Computed values

- BaLaAuSi3 (Amm2), Bi substituting for Si (site 1 of 6), 1 in 12: r²SCAN density of states within about 0.4 eV of the Fermi energy 0.429 states/eV per atom
- GeSi₂C₂Sn (P3m1, trigonal): r²SCAN density of states within about 0.4 eV of the Fermi energy 0.088 states/eV per atom
- Pd₃Cu₃In₂ (Pmm2, orthorhombic), Au replacing Cu (site 3 of 3), dopant: Au, 16.7%: r2SCAN+rVV10 density of states within about 0.4 eV of the Fermi energy 0.306 states/eV per atom
- ordered HfSe₁.₅Te₀.₅ (P3m1, trigonal), neutral vacancy on the Te sublattice, periodic cell with 24 atoms: PBE+D3(BJ) density of states within about 0.4 eV of the Fermi energy 0.328 states/eV per atom
- W2SnS6 (P3m1), As substituting for S (site 3 of 6), 1 in 24: LDA density of states within about 0.4 eV of the Fermi energy 0.154 states/eV per atom
- MgAg (C2/m, monoclinic): GGA-PBE density of states within about 0.4 eV of the Fermi energy 0.311 states/eV per atom
- SiSn (I-4m2), B substituting for Si (next to 4 Si), 16.7% B: GGA-PBE density of states within about 0.4 eV of the Fermi energy 0.219 states/eV per atom
- Nb6AlGa (Pm-3): GGA-PBEsol density of states within about 0.4 eV of the Fermi energy 1.228 states/eV per atom
- Hf₃Ru₂ (P3̄, trigonal), Co replacing Ru (8-fold site), 1 out of 12: GGA-PBEsol density of states within about 0.4 eV of the Fermi energy 0.875 states/eV per atom
- silver subfluoride (Ag₂F) (P3̄m1, trigonal): r²SCAN density of states within about 0.4 eV of the Fermi energy 0.108 states/eV per atom
- Ni₂Al₅ (R3̄m, rhombohedral), Ge replacing Al (site 2 of 3), 1 out of 20: GGA-PBEsol density of states within about 0.4 eV of the Fermi energy 0.392 states/eV per atom
- RuPdSi4 (R-3m), neutral Ru vacancy, 24-atom cell: SCAN (remark: doubtful) density of states within about 0.4 eV of the Fermi energy 0.328 states/eV per atom